Formula & Space group & System & Functional & Remark & Result \\
\hline
amorphous HfO2 surface bearing 6.7 OH groups per nm² & - & reaction O-H* + AlMe2(OiPr) → O-AlMe2* + iPrOH (AlMe2(OiPr) = isopropoxodimethylaluminium), 1.19 nm² cell & ωB97M-V//r2SCAN+rVV10 & r2SCAN+rVV10 missed its lab check on barriers; one patch of a glass that a learned potential made & transition-state energy (relative to the separated reactants) -2.17 eV \\
amorphous InGaZnO4 with a low mass density of 4.75 g cm⁻³ & - & Zn atom (bonded to 3 O; 3.61 Å from the defect) at an O vacancy holding one H (charge +1; as H on metal; the missing O was bonded to 2 In and 1 Ga; nearest metals Ga at 1.9 Å, In at 2.4 Å, In at 2.9 Å, Zn at 3.3 Å and Zn at 4.0 Å) & r2SCAN & such values missed their lab check; a learned potential made the glass & quadrupole coupling C_Q of ⁶⁷Zn 48.2 MHz; field-gradient asymmetry η 0.10 \\
hexagonal LaPt5 & P6/mmm & r2SCAN structure & PBEsol + Boltzmann transport with a constant mean free path & not checked against measurements & transverse orbital magnetoresistance Δρ/ρ (averaged over three axes, with field times mean free path at 100 T nm) 3.4 %; transverse orbital magnetoresistance Δρ/ρ (averaged over three axes, with field times mean free path at 1000 T nm) 66 %; longitudinal orbital magnetoresistance Δρ/ρ (averaged over three axes, with field times mean free path at 100 T nm) 1.8 %; longitudinal orbital magnetoresistance Δρ/ρ (averaged over three axes, with field times mean free path at 1000 T nm) 24 % \\
gaseous n-Si4H10 & - & name: tetrasilane & B2GP-PLYP-D3(BJ)//ωB97X-D3(BJ) & not checked against measurements & anion vertical detachment energy 0.95 eV \\
ordinary oxygen site in the vicinity of the interface of amorphous HfO2 on amorphous InGaZn4O7 & - & 4.0 Å into the amorphous InGaZn4O7 from interface 1, total charge +1, reaction: O-H → H on another O, sought towards the channel's middle & r2SCAN & one path at one site in one model; only H's modes are counted; not checked against measurements & zero-point correction to the forward barrier (with hydrogen) -0.132 eV; zero-point correction to the forward barrier (with deuterium) -0.094 eV; zero-point correction to the reverse barrier (with hydrogen) -0.137 eV; zero-point correction to the reverse barrier (with deuterium) -0.097 eV; zero-point correction to the reaction energy (with hydrogen) 0.004 eV; zero-point correction to the reaction energy (with deuterium) 0.003 eV \\
fragmentation of an isolated SnF2(NH2)2 molecule into SnF2(NH2)⁻ and NH2 upon electron attachment & - & - & CCSD(T)//ωB97X-D3(BJ) & not checked against measurements & thermochemical threshold energy at 0 K -0.09 eV \\
splitting of chemisorbed HCl into chlorine and hydrogen adatoms on Rh(111) pre-covered by chlorine at 4.0 atoms/nm² & - & 1.01 nm² cell & harmonic transition-state theory on r2SCAN+rVV10//rev-vdW-DF2 & the same calculation in rev-vdW-DF2 missed its lab check on clean surfaces' barriers; the saddle is mainly another motion than the bond's breaking; the slab's lower magnetic state isn't used & log10 of the backward rate constant in s⁻¹ (300 °C, per site at unit coverages) 4.1 \\
D0a NbPt3 & - & r2SCAN structure, axes a < c < b & HSE06 & - & product ρλ of resistivity and mean free path (constant mean free path, along a) 13.2 ×10⁻¹⁶ Ω m²; product ρλ of resistivity and mean free path (constant mean free path, along b) 12.5 ×10⁻¹⁶ Ω m²; product ρλ of resistivity and mean free path (constant mean free path, along c) 31.6 ×10⁻¹⁶ Ω m²; product ρλ of resistivity and mean free path (constant mean free path, from the conductivity's mean over directions) 16.0 ×10⁻¹⁶ Ω m² \\